Simulation summary

- Si(CH3)3* dissociation into Si(CH3)2* and CH3* on Mo(110): harmonic transition-state theory on rev-vdW-DF2 (remark: this method missed its lab check on barriers) log10 k_fwd (s⁻¹) at 200 °C 7.9, log10 k_fwd (s⁻¹) at 300 °C 8.8, log10 k_fwd (s⁻¹) at 400 °C 9.4, log10 of the site-normalized backward rate constant in s⁻¹ at unit coverages, 300 °C 4.5
- loss of one H atom from adsorbed TaHCl4 to the surface, forming TaCl4* and H*, on Al-terminated Al3Ta(110): harmonic transition-state theory on r²SCAN+rVV10//rev-vdW-DF2 (remark: the same calculation in rev-vdW-DF2 missed its lab check on barriers) log10 k_fwd (s⁻¹) at 200 °C 9.6, log10 k_fwd (s⁻¹) at 300 °C 10.2, log10 k_fwd (s⁻¹) at 400 °C 10.6
- reaction Ru(chd)(CO)3* → Ru(CO)3* + chd* on Ru(0001) precovered with 10.1 H per nm², 1.59 nm² cell, chd: 1,3-cyclohexadiene: harmonic transition-state theory on optB88-vdW//rev-vdW-DF2 (remark: the same calculation in rev-vdW-DF2 missed its lab check on clean surfaces' barriers; the barrier may be too high, as the path starts above the reactants' lowest state; the search may have missed a lower arrangement of the layer; only an estimate, as no saddle converged; may be too fast, as any rise to the separated fragments isn't counted) log10 k_fwd (s⁻¹) at 200 °C -0.5, log10 k_fwd (s⁻¹) at 300 °C 2.0, log10 k_fwd (s⁻¹) at 400 °C 3.8, log10 of the reactive sticking probability at 300 °C, assuming no blocking by the layer 0.0
- reaction Ti(NH2)CpCl2* → Ti(HCl)Cp(NH)Cl* on N/Ti-terminated TiN(100): harmonic transition-state theory on r²SCAN+rVV10//rev-vdW-DF2 (remark: the same calculation in rev-vdW-DF2 missed its lab check on barriers; no saddle, and the path may rise further) log10 k_fwd (s⁻¹) at 200 °C -31.9, log10 k_fwd (s⁻¹) at 300 °C -23.4, log10 k_fwd (s⁻¹) at 400 °C -17.4
- surface step Rh(CH2CHCH2)3* + O* → Rh(CH2CHCH2)2(CH2CHCH)* + OH* on an Rh(111) slab carrying 5.1 preadsorbed O atoms per nm², cell cross-section 1.57 nm^2: harmonic transition-state theory on RPBE//rev-vdW-DF2 (remark: may be too fast, as any rise to the separated fragments isn't counted) 200 °C forward rate constant per site at unit coverages, log10(k/s⁻¹) 4.4, 300 °C forward rate constant per site at unit coverages, log10(k/s⁻¹) 5.9, 400 °C forward rate constant per site at unit coverages, log10(k/s⁻¹) 6.9
- fragmentation of surface-bound Al(N(CH3)2)(acac) into Al(N(CH3)2) and acetylacetonate adsorbates on NiAl(110) terminated by aluminum and nickel, acac: acetylacetonate: harmonic transition-state theory on rev-vdW-DF2 (remark: this method missed its lab check on barriers) log10 k_fwd (s⁻¹) at 200 °C -4.6, log10 k_fwd (s⁻¹) at 300 °C -1.2, log10 k_fwd (s⁻¹) at 400 °C 1.2, log10 of the site-normalized backward rate constant in s⁻¹ at unit coverages, 300 °C 9.7
- H-transfer step from adsorbed NH2N to the Ir(211) surface, NH2N* → NHN* + H*: harmonic transition-state theory on RPBE//rev-vdW-DF2 log10 k_fwd (s⁻¹) at 200 °C 4.1, log10 k_fwd (s⁻¹) at 300 °C 5.6, log10 k_fwd (s⁻¹) at 400 °C 6.6, log10 of the site-normalized backward rate constant in s⁻¹ at unit coverages, 300 °C 1.6
- reaction H2* + O* → OH* + H* on Ru/Si-terminated CsCl-type RuSi(110): harmonic transition-state theory on optB88-vdW//rev-vdW-DF2 (remark: the same calculation in rev-vdW-DF2 missed its lab check on barriers) 200 °C forward rate constant per site at unit coverages, log10(k/s⁻¹) 5.0, 300 °C forward rate constant per site at unit coverages, log10(k/s⁻¹) 6.3, 400 °C forward rate constant per site at unit coverages, log10(k/s⁻¹) 7.3, log10 of the site-normalized backward rate constant in s⁻¹ at unit coverages, 300 °C 4.3